Computed values

CH<sub>4</sub> on fluorinated tetragonal (anatase) TiO<sub>2</sub>(001) with terminal F at 4.7 nm⁻², molecularly adsorbed at 0.78 per nm² by r2SCAN+rVV10 (remark: the real surface's reconstruction is left out) → net atoms-in-molecules (Bader) charge on the adsorbate 0.01 e, vacuum-level change caused by the adsorbate -0.08 eV
CH<sub>3</sub> on I-precovered Mo(110) (6.2 I/nm²), simulation cell of 1.12 nm² in the surface plane by rev-vdW-DF2 → net QTAIM charge on the adsorbate -0.50 e, Δφ on adsorption -0.05 eV, ω<sub>max</sub> of the adsorbate (harmonic) 2862 1/cm